First-principles data

We ran DFT-PBEsol on the (100) surface of Ti3Cr2N5 in C2/m (12.6 Å film) and found that its work function is 4.57 eV.

When YNbSe4 in P2/m is calculated with DFT (LDA), the density of states within about 0.2 eV of the Fermi level is 0.192 states/eV per atom.

When the (112̄0) surface plane of trigonal WMoN₂ in P3m1, no. 156 (7.3 Å thick) is calculated with DFT-PBEsol, the mean distance to the nearest neighbour is 1.976 Å, the distance between the film's outermost nuclei is 6.158 Å and the shortest distance between two atoms is 1.920 Å.

We ran DFT (LDA) on rhombohedral KRbSn₂O₃ in R3̄m, no. 166 and found that its mean electron effective mass is 0.23 m_e.

When P replacing Se (next to 1 Mo and 2 W) in a sheet of WMoS₂Se₂ (sublattice concentration 1/12) is calculated with DFT (r2SCAN) (remark: doubtful), the work function is 6.04 eV.

We ran PBE+D3(BJ) on a sheet of BiSbSe2Te in C2/m (1 layer) and found that its cleavage energy is 0.41 J/m2.

We ran vdW-DF-cx on the (010) surface of monoclinic ZrO2 in P21/c (10.4 Å film) (remark: doubtful: it includes the strain energy of another functional's geometry) and found that its surface energy is 2.71 J/m2. Measurements on ZrO2 (monoclinic, P21/c) find a mean surface energy of 3.4 J/m² (surface enthalpy, anhydrous surface, averaged over facets, calorimetry on nanoparticles).

We ran PET-OMat-S (machine-learned potential) on the (100) surface of Ge4Si in C2/m (5.8 Å film, hydrogen-capped) and found that its surface energy relative to the bulk and H2 molecules is 0.292 J/m².

We ran rev-vdW-DF2 on Cr replacing vanadium in orthorhombic VCuO₄ in Imma, no. 74 (Cr doping level: 16.7%) and found that its lattice constant a is 5.676 Å, its lattice constant b is 6.139 Å, its lattice constant c is 7.532 Å, its mean distance from the doped site to its 2 nearest neighbours is 1.641 Å and its change in volume per atom is -0.215 %.

When In replacing Cd in orthorhombic CdO (cadmium monoxide) in Cmc2₁, no. 36 (biaxial ε∥ = +1% on (112̄0), 12.5% In) is calculated with DFT-PBEsol, the lattice constant a is 3.585 Å, the lattice constant b is 6.364 Å, the lattice constant c is 5.742 Å, the mean distance from the doped site to its 4 nearest neighbours is 2.101 Å and the change in volume per atom is -0.032 %.

We ran DFT (LDA) on the (112̄0) surface plane of trigonal InAl₂BP₄ in P3m1, no. 156 (3.8 Å thick) and found that its ionization energy is 5.30 eV.

We ran GFN1-xTB (tight binding) on Sb replacing Si (site 5 of 5) in tetragonal Si₄C in I4̄m2, no. 119 (Sb doping level: 2.5%) and found that its density of states within about 0.4 eV of the Fermi level is 0.095 states/eV per atom.